Simulation summary

Al1 Ga1 H2 Si2 Sr2 [Pm]
functional: r²SCAN
energy of mixing ΔE_mix (reference states: SrAlSiH and SrGaSiH, both in space group P3m1): 2.024 meV atom⁻¹

Al1 Ga3 H4 Si4 Sr4 [P3m1]
functional: revPBE
remark: doubtful: it includes the strain energy of another functional's geometry
energy of mixing ΔE_mix (reference states: SrAlSiH and SrGaSiH, both in space group P3m1): 0.734 meV atom⁻¹

Al3 Ga1 H4 Si4 Sr4 [P3m1]
functional: revPBE
remark: doubtful: it includes the strain energy of another functional's geometry
energy of mixing ΔE_mix (reference states: SrAlSiH and SrGaSiH, both in space group P3m1): 0.647 meV atom⁻¹